[r2SCAN+rVV10] tetragonal BaNi3Si in P4/nmm, in the unit cell of BaAu3Si: electronic density of states near the Fermi level (within about 0.2 eV) = 0.273 states/eV per atom, spin polarization near the Fermi level = -49.22 %, maximum local spin moment = 0.800 μ_B
[r2SCAN-L] monoclinic Hf2TaW6 in C2/m, in the unit cell of Ti2TaW6: electronic density of states near the Fermi level (within about 0.2 eV) = 0.712 states/eV per atom
[optB88-vdW] IrSi in P63/mmc: electronic density of states near the Fermi level (within about 0.2 eV) = 0.353 states/eV per atom, Fermi velocity averaged over the Fermi surface = 8.210 10⁵ m/s, Hill-averaged shear modulus G_H = 73.05 GPa, Hill Young's modulus E_H = 196.5 GPa, second-order elastic constant C11 = 259.3 GPa, second-order elastic constant C12 = 194.8 GPa
[MS-PBEl] orthorhombic WMoCo3Al3 in Pmm2: electronic density of states near the Fermi level (within about 0.2 eV) = 0.488 states/eV per atom, spin polarization near the Fermi level = 7.92 %, maximum local spin moment = 1.764 μ_B
[r²SCAN] monoclinic Fe2Pd6CuAg in Cm: electronic density of states near the Fermi level (within about 0.2 eV) = 0.562 states/eV per atom, spin polarization near the Fermi level = -47.69 %, maximum local spin moment = 3.290 μ_B
[GGA-PBEsol] orthorhombic Hf3InO in Cmcm, +3% equibiaxial strain in (001), other strain components zero: electronic density of states near the Fermi level (within about 0.2 eV) = 0.502 states/eV per atom, strain energy = 30.49 meV atom⁻¹, mean biaxial stress (tension positive) = 8.812 GPa
[MVS] Fe8Ag in I4/mmm: electronic density of states near the Fermi level (within about 0.2 eV) = 0.608 states/eV per atom, spin polarization near the Fermi level = -62.36 %, maximum local spin moment = 2.814 μ_B
[LDA] rhombohedral PdCu2In2 in R-3m: electronic density of states near the Fermi level (within about 0.2 eV) = 0.253 states/eV per atom